First-principles data

At the GGA-PBEsol level, PdNO2F6 (No. 65) (under 1.5 GPa) shows a magnetic moment of 0.09 μB per atom.
At the r2SCAN+rVV10 level, MnZnS2 (No. 115) shows a magnetic moment of 0.00 μB per atom.
At the r2SCAN meta-GGA level, MnGaGe (No. 129) (-1.6% [100] uniaxial strain) shows a magnetic moment of 1.00 μB per atom. Experiment gives unstrained MnGaGe (Cu2Sb type, P4/nmm) a saturation moment per atom of 0.553 μB.
According to HSE06 hybrid DFT, MgMnAl (Pmmm) has a magnetic moment of 1.15 μB per atom.
According to BLYP, Co2FeAl (No. 123) has a magnetic moment of 1.22 μB per atom. In experiments on Co2FeAl (Fm-3m), the saturation moment per atom is 1.32 μB (low temperature compared to Tc, SQUID magnetometry).
At the r2SCAN meta-GGA level, RbCrF6 (No. 148) ((0001)-plane biaxial strain: -2.4%) shows a magnetic moment of 0.12 μB per atom.
According to mBEEF, RuFeO3 (No. 38) (remark: not the ground state) has a magnetic moment of 1.20 μB per atom.
According to r2SCAN+rVV10, ZrVSe3Te (No. 156) has a magnetic moment of 0.20 μB per atom.
According to r2SCAN+D3(BJ)-ATM, Ba2RuInO6 (Fm-3m) (+1% biaxial strain in the (111) plane) (remark: not the ground state) has a magnetic moment of 0.30 μB per atom.
At the PBEsol+SOC level, Sc4TiVPd6 (C2/m) shows a magnetic moment of 0.26 μB per atom.
At the r2SCAN+rVV10 level, Ca2ZrFeO6 (No. 225) (constrained to the Ba2ZrFeO6 lattice) shows a magnetic moment of 0.40 μB per atom.
At the vdW-DF-cx level, 1T-manganese diselenide (No. 164) ((0001)-plane biaxial strain: +2.25%) shows a magnetic moment of 1.01 μB per atom. Experimentally, MnSe2 (P-3m1) has a saturation moment per atom of 1.3 μB (monolayer, film, approximate, MBE-grown on GaSe-seeded GaAs).